Calculated properties

monoclinic nickel diphosphide / r²SCAN / transverse speed of sound in a polycrystal 4.098 km/s / elastic Debye temperature 553.0 K
YCuMnGe2 (I-4m2) / GGA-PBEsol / transverse speed of sound in a polycrystal 2.826 km/s / elastic Debye temperature 367.3 K
BaSr3Ga4Si4 (P-6m2) / GGA-PBEsol / transverse speed of sound in a polycrystal 3.068 km/s / elastic Debye temperature 350.0 K
monoclinic Au2Ag8InSb (No. 12) / MACE-MPA-0 (machine-learned potential) / transverse speed of sound in a polycrystal 1.292 km/s / elastic Debye temperature 163.0 K
PbMg3Se2Te2 (Amm2) / GGA-PBEsol / transverse speed of sound in a polycrystal 1.611 km/s / elastic Debye temperature 172.4 K
Sr4SSe3 (Cmmm) / GGA-PBEsol / transverse speed of sound in a polycrystal 2.618 km/s / elastic Debye temperature 281.4 K
monoclinic KRb3Ag2Sb2 (No. 6) / GGA-PBEsol / transverse speed of sound in a polycrystal 1.369 km/s / elastic Debye temperature 138.2 K
orthorhombic MgZn4Se4Te (No. 44) / GGA-PBEsol / transverse speed of sound in a polycrystal 2.137 km/s / elastic Debye temperature 246.5 K
monoclinic Sn3PbF4Br4 (No. 8) / rVV10 / transverse speed of sound in a polycrystal 1.298 km/s / elastic Debye temperature 145.7 K
rhombohedral MnRu4Ga3 (No. 166) / GGA-PBEsol (remark: not the ground state) / transverse speed of sound in a polycrystal 3.253 km/s / elastic Debye temperature 458.0 K
monoclinic Pd8SnGe (No. 12) / MACE-MPA-0 (machine-learned potential) / transverse speed of sound in a polycrystal 2.001 km/s / elastic Debye temperature 260.2 K
RbZnCdBO3Cl2 (R3) / MACE-MPA-0 (machine-learned potential) / transverse speed of sound in a polycrystal 2.066 km/s / elastic Debye temperature 238.4 K
monoclinic Sr4MnCuO6 (No. 12) / CHGNet 0.3.0 (machine-learned potential) / transverse speed of sound in a polycrystal 2.795 km/s / elastic Debye temperature 375.3 K
Ti6Rh2MnCo3 (I4mm) / r²SCAN (remark: doubtful) / transverse speed of sound in a polycrystal 3.369 km/s / elastic Debye temperature 467.9 K
orthorhombic Ru3Zn (No. 47) / HSE / transverse speed of sound in a polycrystal 3.386 km/s / elastic Debye temperature 474.3 K
tetragonal Mn5CoPt2 (No. 139) / SevenNet-l3i5 (machine-learned potential) / transverse speed of sound in a polycrystal 2.479 km/s / elastic Debye temperature 355.9 K